DFT results

| Crystal | Case | Method | Remark | Ferroelectric switching energy barrier [meV per formula unit] | E_reversed − E_initial (dopants fixed in place) [meV per formula unit] |
|---|---|---|---|---|---|
| wurtzite-type GaN with gadolinium substituted on 16.7% of the cation sites | -3% biaxially strained (0001) film, disorder represented by a single Ga40Gd8N48 SQS, concerted polarization flip through the flat-layered hexagonal structure | LDA | not checked against measurements | 548.4 | 5.8 |